First-principles data

Q: What does HSEsol give for a (001)-oriented film of NiCu3 (thickness ≈ 13 Å, indexed as {10-10} in the underlying hexagonal cell)?
A: The computed energy band gap is 0.0 eV.

Task: estimate the PBEsol result for the (110) face of Ti2MnFe (P4/mmm, #123) (film 8.3 angstroms in thickness).
Answer: net spin moment 0.4 μB per atom

Q: What does HSE06 give for a (100)-oriented film of Ta4W (thickness ≈ 7 Å, indexed as {210} in the underlying cubic cell)?
A: The computed energy band gap is 0.0 eV.

Task: estimate the r2SCAN result for Mg2Cd4SSe5 (P1, #1).
Answer: density ρ 4.681 g/cm3, average nearest-neighbor distance 2.550 Å, a 6.949 Å, b lattice parameter 7.378 Å, unit cell dimension c 7.388 Å and avg. distance from Cd to its 4 NNs 2.640 Å

Q: What does SevenNet-l3i5 (machine-learned potential) give for a neutral Ag vacancy (site 3 of 6) in Ag15In4Bi (P4/mmm) (40-atom cell, from the pure elements)?
A: The E_f is 0.5 eV.

Q: What does LDA give for the (110) face of CaAuBi (F-43m, #216) (film 14.5 angstroms in thickness) (remark: doubtful: it includes the strain energy of another functional's geometry)?
A: The γ_surf is 0.9 J m-2.

Task: estimate the PET-OMat-S (machine-learned potential) result for the (110) surface of PbSn2SSe2 (I4/mmm) (11.8 Å film).
Answer: γ_surf 0.1 J m-2

Q: What does LC-ωPBE give for molybdenum incorporated on the arsenic sublattice (MoAs) (6-fold site) in monoclinic As2Te3 (x_Mo = 8.33%)?
A: The computed max. energy gap near EF is 4.897 eV, the computed E_LUMO − E_HOMO is 4.897 eV, the total magnetization of the cell is 3 Bohr magnetons and the largest atomic spin magnetic moment is 2.499 Bohr magnetons.
Measurements on undoped As2Te3 (monoclinic, C2/m) find a band gap of 1.0 eV (0 K).

Task: estimate the AM05 result for La2ZnGe (Fm-3m, #225).
Answer: DOS within ~0.4 eV of EF 0.685 states/eV per atom

Task: estimate the r2SCAN result for the (100) face of Zr3CoGe2 (Pnma, #62) (film 10.6 angstroms in thickness).
Answer: vacuum work function 4.0 eV

Task: estimate the r2SCAN result for the (110) face of Ba2As (Fm-3m, #225) (film 10.9 angstroms in thickness).
Answer: average nearest-neighbor distance 3.326 Å, film thickness measured between the outermost atomic centers 8.352 Å and minimum distance between any two atoms 3.325 Å

Q: What does PBEsol+D3(BJ) give for the (11-20) face of MgZn4S4Te (R3m, #160) (film 7.9 angstroms in thickness)?
A: The VBM depth below vacuum is 5.5 eV.

Q: What does r2SCAN give for the (10-10) face of NiAuIn2 (P-3m1, #164) (film 7.2 angstroms in thickness)?
A: The γ_surf is 0.9 J m-2.

Task: estimate the r2SCAN result for niobium incorporated on the zirconium sublattice (NbZr) in ZrIrPtZn (I-4m2, #119) (1 of 8 replaced).
Answer: a 4.117 Å, unit cell dimension c 7.461 Å, mean dopant–neighbour distance over the 12 closest atoms 2.789 Å and relative variation of the volume per atom -0.670 %

Q: What does PBEsol give for a neutral silver-on-aluminum antisite defect (AgAl) (site 1 of 2) in Ag2Al (P-62m, #189) (in the aluminum-rich limit, using a cell of 27 atoms) (remark: doubtful)?
A: The E_f is 0.2 eV.

Q: What does SCAN+rVV10 give for Au substituting for Sc in ScTe (P63/mmc) (1 in 16)?
A: The DOS within ~0.4 eV of EF is 0.625 states/eV per atom.